[r²SCAN with spin–orbit coupling] AlPd (P2_13), holes (remark: The undoped crystal's own electrons and holes change the coefficient by 10 μV/K or more up to 10²¹ per cm³ at 300 K, up to 10²¹ at 600 K and up to 10²¹ at 900 K, and the second set's often at heavier doping and lower temperature too. Those values hang on the overlap, and on giving electrons and holes the same relaxation time. HSE06 gives these bands no gap): S at carrier concentration 1e+18 cm⁻³ and T = 900 K = 32 uV/K, S at carrier concentration 1e+19 cm⁻³ and T = 900 K = 32 uV/K, S at carrier concentration 1e+20 cm⁻³ and T = 900 K = 32 uV/K, S at carrier concentration 1e+21 cm⁻³ and T = 900 K = 33 uV/K
[r²SCAN with spin–orbit coupling] MoZrO5 (C2/c), electrons: S at carrier concentration 1e+18 cm⁻³ and T = 900 K = -712 uV/K, S at carrier concentration 1e+19 cm⁻³ and T = 900 K = -513 uV/K, S at carrier concentration 1e+20 cm⁻³ and T = 900 K = -318 uV/K, S at carrier concentration 1e+21 cm⁻³ and T = 900 K = -140 uV/K
[HSE06 with spin–orbit coupling] ZnKPO4 (Pna2_1), electrons: S at carrier concentration 1e+18 cm⁻³ and T = 900 K = -546 uV/K, S at carrier concentration 1e+19 cm⁻³ and T = 900 K = -349 uV/K, S at carrier concentration 1e+20 cm⁻³ and T = 900 K = -166 uV/K
[r²SCAN with spin–orbit coupling] ordered SiSe1.5S0.5 (Cm), holes: S at carrier concentration 1e+18 cm⁻³ and T = 900 K = 744 uV/K, S at carrier concentration 1e+19 cm⁻³ and T = 900 K = 546 uV/K, S at carrier concentration 1e+20 cm⁻³ and T = 900 K = 348 uV/K, S at carrier concentration 1e+21 cm⁻³ and T = 900 K = 153 uV/K
[r²SCAN with spin–orbit coupling] MgP4 (P21/c), electrons (remark: The undoped crystal's own electrons and holes change the coefficient by 10 μV/K or more up to 10¹⁸ per cm³ at 900 K, and the second set's often at heavier doping and lower temperature too. Those values hang on the gap, and on giving electrons and holes the same relaxation time. r2SCAN usually makes a gap too narrow. HSE06 gives these bands a gap of 1.20 eV): S at carrier concentration 1e+18 cm⁻³ and T = 900 K = -285 uV/K, S at carrier concentration 1e+19 cm⁻³ and T = 900 K = -415 uV/K, S at carrier concentration 1e+20 cm⁻³ and T = 900 K = -232 uV/K, S at carrier concentration 1e+21 cm⁻³ and T = 900 K = -69 uV/K
[r²SCAN with spin–orbit coupling] ordered Mg0.5Hg0.25Zn0.25Se (I-42m), holes: S at carrier concentration 1e+18 cm⁻³ and T = 900 K = 719 uV/K, S at carrier concentration 1e+19 cm⁻³ and T = 900 K = 521 uV/K, S at carrier concentration 1e+20 cm⁻³ and T = 900 K = 326 uV/K, S at carrier concentration 1e+21 cm⁻³ and T = 900 K = 155 uV/K
[HSE06 with spin–orbit coupling] V2Nb2BaO11 (R-3m), holes: S at carrier concentration 1e+18 cm⁻³ and T = 900 K = 794 uV/K, S at carrier concentration 1e+19 cm⁻³ and T = 900 K = 596 uV/K, S at carrier concentration 1e+20 cm⁻³ and T = 900 K = 399 uV/K, S at carrier concentration 1e+21 cm⁻³ and T = 900 K = 215 uV/K
[HSE06 with spin–orbit coupling] InPO4·H2O (P-1), holes (remark: The holes are so heavy that they may hop rather than move in bands, which the calculation assumes): S at carrier concentration 1e+18 cm⁻³ and T = 900 K = 834 uV/K, S at carrier concentration 1e+19 cm⁻³ and T = 900 K = 636 uV/K, S at carrier concentration 1e+20 cm⁻³ and T = 900 K = 438 uV/K, S at carrier concentration 1e+21 cm⁻³ and T = 900 K = 240 uV/K
[HSE06 with spin–orbit coupling] AlCd2AgS4 (I-42m), electrons: S at carrier concentration 1e+18 cm⁻³ and T = 900 K = -441 uV/K, S at carrier concentration 1e+19 cm⁻³ and T = 900 K = -248 uV/K, S at carrier concentration 1e+20 cm⁻³ and T = 900 K = -93 uV/K
[HSE06 with spin–orbit coupling] SnCdAg2SeS3 (Cm), holes: S at carrier concentration 1e+18 cm⁻³ and T = 900 K = 712 uV/K, S at carrier concentration 1e+19 cm⁻³ and T = 900 K = 524 uV/K, S at carrier concentration 1e+20 cm⁻³ and T = 900 K = 331 uV/K, S at carrier concentration 1e+21 cm⁻³ and T = 900 K = 164 uV/K
[HSE06 with spin–orbit coupling] Hg2Ag2BaO4 (P4/nbm), holes: S at carrier concentration 1e+18 cm⁻³ and T = 900 K = 708 uV/K, S at carrier concentration 1e+19 cm⁻³ and T = 900 K = 510 uV/K, S at carrier concentration 1e+20 cm⁻³ and T = 900 K = 315 uV/K, S at carrier concentration 1e+21 cm⁻³ and T = 900 K = 142 uV/K
[r²SCAN with spin–orbit coupling] MoTe2 (P-6m2), electrons (remark: The undoped crystal's own electrons and holes change the coefficient by 10 μV/K or more up to 10¹⁹ per cm³ at 900 K, and the second set's often at heavier doping and lower temperature too. Those values hang on the gap, and on giving electrons and holes the same relaxation time. r2SCAN usually makes a gap too narrow. HSE06 gives these bands a gap of 1.17 eV): S at carrier concentration 1e+18 cm⁻³ and T = 900 K = -369 uV/K, S at carrier concentration 1e+19 cm⁻³ and T = 900 K = -544 uV/K, S at carrier concentration 1e+20 cm⁻³ and T = 900 K = -364 uV/K, S at carrier concentration 1e+21 cm⁻³ and T = 900 K = -178 uV/K
[r²SCAN with spin–orbit coupling] ordered Mg0.25Hg0.75Te (P-43m), electrons (remark: The undoped crystal's own electrons and holes change the coefficient by 10 μV/K or more up to 10¹⁸ per cm³ at 600 K and up to 10¹⁸ at 900 K, and the second set's often at heavier doping and lower temperature too. Those values hang on the gap, and on giving electrons and holes the same relaxation time. r2SCAN usually makes a gap too narrow. HSE06 gives these bands a gap of 0.48 eV): S at carrier concentration 1e+18 cm⁻³ and T = 900 K = -105 uV/K, S at carrier concentration 1e+19 cm⁻³ and T = 900 K = -114 uV/K
[HSE06 with spin–orbit coupling] kyanite (Al2SiO5), holes: S at carrier concentration 1e+18 cm⁻³ and T = 900 K = 789 uV/K, S at carrier concentration 1e+19 cm⁻³ and T = 900 K = 591 uV/K, S at carrier concentration 1e+20 cm⁻³ and T = 900 K = 392 uV/K, S at carrier concentration 1e+21 cm⁻³ and T = 900 K = 197 uV/K
[HSE06 with spin–orbit coupling] cubic BaCl2, holes: S at carrier concentration 1e+18 cm⁻³ and T = 900 K = 885 uV/K, S at carrier concentration 1e+19 cm⁻³ and T = 900 K = 686 uV/K, S at carrier concentration 1e+20 cm⁻³ and T = 900 K = 488 uV/K, S at carrier concentration 1e+21 cm⁻³ and T = 900 K = 292 uV/K
[HSE06 with spin–orbit coupling] Ga2SrBa2As4 (C2/m), electrons: S at carrier concentration 1e+18 cm⁻³ and T = 900 K = -144 uV/K, S at carrier concentration 1e+19 cm⁻³ and T = 900 K = -261 uV/K, S at carrier concentration 1e+20 cm⁻³ and T = 900 K = -211 uV/K, S at carrier concentration 1e+21 cm⁻³ and T = 900 K = -35 uV/K
[HSE06 with spin–orbit coupling] SrC2O2N2 (R3c), holes: S at carrier concentration 1e+18 cm⁻³ and T = 900 K = 810 uV/K, S at carrier concentration 1e+19 cm⁻³ and T = 900 K = 612 uV/K, S at carrier concentration 1e+20 cm⁻³ and T = 900 K = 413 uV/K, S at carrier concentration 1e+21 cm⁻³ and T = 900 K = 212 uV/K
[HSE06 with spin–orbit coupling] La2O5C (C2/c), electrons: S at carrier concentration 1e+18 cm⁻³ and T = 900 K = -711 uV/K, S at carrier concentration 1e+19 cm⁻³ and T = 900 K = -513 uV/K, S at carrier concentration 1e+20 cm⁻³ and T = 900 K = -316 uV/K, S at carrier concentration 1e+21 cm⁻³ and T = 900 K = -127 uV/K
[r²SCAN with spin–orbit coupling] TiO5S (Pnma), holes: S at carrier concentration 1e+18 cm⁻³ and T = 900 K = 760 uV/K, S at carrier concentration 1e+19 cm⁻³ and T = 900 K = 561 uV/K, S at carrier concentration 1e+20 cm⁻³ and T = 900 K = 362 uV/K, S at carrier concentration 1e+21 cm⁻³ and T = 900 K = 159 uV/K
[r²SCAN with spin–orbit coupling] KCu3Se2 (C2/m), holes (remark: The undoped crystal's own electrons and holes change the coefficient by 10 μV/K or more up to 10¹⁹ per cm³ at 600 K and up to 10²⁰ at 900 K, and the second set's often at heavier doping and lower temperature too. Those values, of which some even have their sign reversed, hang on the gap, and on giving electrons and holes the same relaxation time. r2SCAN usually makes a gap too narrow. HSE06 gives these bands a gap of 1.02 eV): S at carrier concentration 1e+18 cm⁻³ and T = 900 K = -101 uV/K, S at carrier concentration 1e+19 cm⁻³ and T = 900 K = 50 uV/K, S at carrier concentration 1e+20 cm⁻³ and T = 900 K = 315 uV/K, S at carrier concentration 1e+21 cm⁻³ and T = 900 K = 154 uV/K
[r²SCAN with spin–orbit coupling] GaAlN2 (I-42d), holes: S at carrier concentration 1e+18 cm⁻³ and T = 900 K = 821 uV/K, S at carrier concentration 1e+19 cm⁻³ and T = 900 K = 623 uV/K, S at carrier concentration 1e+20 cm⁻³ and T = 900 K = 425 uV/K, S at carrier concentration 1e+21 cm⁻³ and T = 900 K = 232 uV/K
[r²SCAN with spin–orbit coupling] Zn2VO3(PO4) (Cm), holes: S at carrier concentration 1e+18 cm⁻³ and T = 900 K = 745 uV/K, S at carrier concentration 1e+19 cm⁻³ and T = 900 K = 546 uV/K, S at carrier concentration 1e+20 cm⁻³ and T = 900 K = 350 uV/K, S at carrier concentration 1e+21 cm⁻³ and T = 900 K = 171 uV/K
[r²SCAN with spin–orbit coupling] MgBaP2O7 (P2_1/c), holes (remark: The holes are so heavy that they may hop rather than move in bands, which the calculation assumes): S at carrier concentration 1e+18 cm⁻³ and T = 900 K = 844 uV/K, S at carrier concentration 1e+19 cm⁻³ and T = 900 K = 645 uV/K, S at carrier concentration 1e+20 cm⁻³ and T = 900 K = 447 uV/K, S at carrier concentration 1e+21 cm⁻³ and T = 900 K = 249 uV/K
[HSE06 with spin–orbit coupling] Na3AlH2P2O9 (C2/m), holes (remark: The holes are so heavy that they may hop rather than move in bands, which the calculation assumes): S at carrier concentration 1e+18 cm⁻³ and T = 900 K = 810 uV/K, S at carrier concentration 1e+19 cm⁻³ and T = 900 K = 611 uV/K, S at carrier concentration 1e+20 cm⁻³ and T = 900 K = 413 uV/K, S at carrier concentration 1e+21 cm⁻³ and T = 900 K = 218 uV/K